Computed values

DFT-HSE06 predicts that a Ge dangling bond with three Ge back-bonds in the near-interface region of Ge(001) covered by GeO2 (distance from interface 1 into the Ge: 0.8 Å) (remark: one site in one model; one charge is only metastable; this method failed its lab check on Si and SiC) has a vertical level above valence band of Ge (charge +1 to 0) of -0.13 eV, a relaxation energy after the vertical transition (charge +1 to 0) of 0.26 eV and a mass-weighted displacement ΔQ between the charge states (+1/0) of 4.2 amu^½ Å.